compound  symmetry  system  method  result
beta-Ga2O3  C2/m  Cl on O's site next to Li on Ga's site, charge 0, spin 1/2, on the Ga site with 4 O at a mean 1.84 Å and the O site with 3 Ga at a mean 1.91 Å, about C1 symmetry  PBEsol on HSE06 geometries  summed spin population Σρ(Cl) 0.02 electrons; summed spin population Σρ(Ga) -0.02 electrons; summed spin population Σρ(Li) 0.00 electrons; summed spin population Σρ(O) 1.00 electrons
monoclinic ZrO₂  #14  Cl–N complex (ClO–NO), charge +3, spin 1/2, on the O site with 3 Zr at a mean 2.09 Å and the O site with 3 Zr at a mean 2.09 Å, about C1 symmetry  HSE06  summed spin population Σρ(Cl) 0.01 electrons; summed spin population Σρ(N) 0.77 electrons; summed spin population Σρ(O) 0.22 electrons; summed spin population Σρ(Zr) 0.01 electrons